Simulation summary

Within HSE06+D3(BJ), C2H8N4O3 [No. 14] (under an applied pressure of 1.5 GPa) is found to have an electron band mass of 2.97 m0.
Within LDA, C5H12N2S [P21/c] is found to have an electron band mass of 2.72 m0.
Within r2SCAN, Ge3N4O2Si [No. 1] ((001) in-plane biaxial strain of +4.5%) is found to have an electron band mass of 0.34 m0.
Measurements on unstrained O2Ti (anatase, I41/amd) find an electron mass of 1 m_e (approximate). Within r2SCAN, anatase O2Ti [No. 141] ([001], [110] shear strain component = +1.5%) is found to have an electron band mass of 0.63 m0.
C12H30I4N2 [C2/m] (at 6 GPa) was studied in PBEsol+D3(BJ), where its electron band mass equals 1.16 m0.
CsH5KP [No. 8] was studied in PBEsol (remark: doubtful), where its electron band mass equals 0.72 m0.
Within r2SCAN, CdHgMgSe3 [No. 20] is found to have an electron band mass of 0.11 m0.
Within r2SCAN, Cd4HgSTe4 [No. 8] is found to have an electron band mass of 0.07 m0.
Within PBEsol, Cl3Li3MoO3 [No. 146] is found to have an electron band mass of 3.77 m0.
BaSrPb2Se4 [P2/m] was studied in PBEsol, where its electron band mass equals 0.21 m0.
Within rVV10, C2H6Cd [No. 14] ([010], [100] shear strain component = +4.5%) is found to have an electron band mass of 0.89 m0.
Within r2SCAN, Cd2HgSSe2 [No. 8] is found to have an electron band mass of 0.06 m0.
O4SbY [No. 141] was studied in MGGAC, where its electron band mass equals 0.45 m0.
BaNbO6ScSr [No. 146] was studied in HSE06 (remark: doubtful: two programs disagree under PBEsol), where its electron band mass equals 0.66 m0.
Within r2SCAN+D3(BJ), SO3 [P21/c] (+2.25% shear strain between [001] and [010]) is found to have an electron band mass of 0.79 m0.
Within LDA, cubic HfO3Pb is found to have an electron band mass of 0.26 m0.
Within LDA, ZnWN2 [P63/mmc] (remark: doubtful: the gap is so narrow that the bands may be inverted) is found to have an electron band mass of 0.44 m0.
MgO6Sc2Sn [No. 164] was studied in r2SCAN+D3(BJ), where its electron band mass equals 0.59 m0.
Within HSE06+D3, C16H11BrO [P21/c] (at 3 GPa) (remark: doubtful) is found to have an electron band mass of 4.72 m0.
Within M06-SX, BiLuO3 [No. 161] is found to have an electron band mass of 0.62 m0.
Within LAK, Rb4CdAs2 [R-3m] (on the lattice of K4CdAs2) is found to have an electron band mass of 0.27 m0.
CS2 [No. 205] was studied in r2SCAN+rVV10, where its electron band mass equals 2.02 m0.
Within r2SCAN, Ge2O8SiSn [No. 47] (+2% uniaxial deformation along [001], cell otherwise fixed) is found to have an electron band mass of 0.27 m0.
Within PBEsol, Al3GaIn6P10 [No. 6] (-4.5% (100) biaxial strain, out-of-plane dimension fixed) is found to have an electron band mass of 0.37 m0.